{"formula": "Co2LiSn", "sg": "Fm-3m", "xc": "DFT-HSE06", "remark": "doubtful: a missing or small moment may come from starting with too little spin, or none", "lowest zone-centre optic mode frequency (negative when imaginary) [cm⁻¹]": 232.6}
{"formula": "CaLuSe2", "sg": "R-3m", "xc": "DFT-r2SCAN", "bulk resistivity × MFP, basal plane [10⁻¹⁶ Ω m²]": 15.62, "c-axis resistivity–mean free path product [10⁻¹⁶ Ω m²]": 24.52}
{"formula": "AlAgMgTe3", "sg": "Cm, No. 8", "xc": "DFT-PBEsol", "ΘD (elastic) [K]": 180.9}
{"formula": "Co4Mo", "sg": "I4/m, No. 87", "xc": "DFT-PBEsol", "density of electronic states g(E) within roughly 0.2 eV on either side of the Fermi level [states/eV per atom]": 1.302, "spin polarization near the Fermi level [%]": -21.25, "G_VRH [GPa]": 120.1, "polycrystalline Young's modulus (Hill) [GPa]": 310.6, "elastic modulus C11 [GPa]": 375.4, "elastic modulus C12 [GPa]": 158.5}
{"formula": "HgGa4P4Se", "sg": "R3m", "case": "-0.75% biaxial strain in the (0001) plane", "xc": "DFT-HSE06", "lowest zone-centre optic mode frequency (negative when imaginary) [cm⁻¹]": 27.38}
{"formula": "In4ZnAs4S", "sg": "R3m, No. 160", "xc": "DFT-PBEsol", "lowest zone-centre optic mode frequency (negative when imaginary) [cm⁻¹]": 30.68}
{"formula": "HfNbTi2N4", "sg": "Cmmm", "xc": "DFT-PBEsol", "enthalpy of formation [eV atom⁻¹]": -1.71}
{"formula": "Au4Pd4Ge", "sg": "I4/mmm, No. 139", "xc": "PET-OMat-S (machine-learned potential)", "elastic modulus C44 [GPa]": 32.83, "ν (Hill average)": 0.401, "longitudinal wave velocity of the polycrystalline aggregate [km/s]": 3.483, "S-wave velocity of the polycrystalline material [km/s]": 1.414, "ΘD (elastic) [K]": 186.7}
{"formula": "In5AgLa", "sg": "P4/mmm, No. 123", "xc": "SCAN", "density of electronic states g(E) within roughly 0.2 eV on either side of the Fermi level [states/eV per atom]": 0.415}
{"formula": "Sr2LaTaO6", "sg": "R-3", "xc": "MS1", "effective mass of electrons [mₑ]": 0.77}
{"formula": "WTa2Si6", "sg": "C222, No. 21", "xc": "DFT-PBEsol", "lowest zone-centre optic mode frequency (negative when imaginary) [cm⁻¹]": 123.0}
{"formula": "Zn2MgTe3", "sg": "P3m1, No. 156", "xc": "GAM", "theoretical bandgap energy [eV]": 1.13}